Simulation summary

crystal, space group, system, functional, remark, result
MnP-type NiSi, Pnma, "r2SCAN structure, axes b < a < c", LAK, -, "resistivity–mean free path product for transport along a, constant-λ approximation 10.8 ×10⁻¹⁶ Ω m²; ρλ along the b axis at constant λ 13.2 ×10⁻¹⁶ Ω m²; ρλ along the c axis at constant λ 14.6 ×10⁻¹⁶ Ω m²; ρ·λ (constant-MFP model, with ρ taken as 3/Tr σ) 12.7 ×10⁻¹⁶ Ω m²"
Si₀.₅Ge₀.₅(100) with coadsorbed OH (on every dimer Si) and H (on every dimer Ge) in an alternating-side pattern along the row, -, "etch step (*Ge)(*GeH)(*Si)Si(OH) + HF(g) + H2O(g) → (*GeH)(*Si)SiF(OH) + *GeH + H2O(g) (HF breaking the Si-Ge back bond, with H2O as the proton's relay), reacting Si initially bonded to O (1.66 Å), Si (2.36 Å), Ge (2.39 Å) and Ge (2.47 Å), breaking the 2.39 Å bond, cell area 1.22 nm²", r2SCAN+rVV10, not checked against measurements; one random arrangement of the alloy, simultaneous adsorption energy of both reactant molecules (below zero when bound) -1.27 eV; energy of the separated products relative to the separated reactants -0.77 eV; energy of reaction from infinitely separated reactants to surface-bound products prior to desorption -1.25 eV; desorption energy E_des of the volatile product 0.48 eV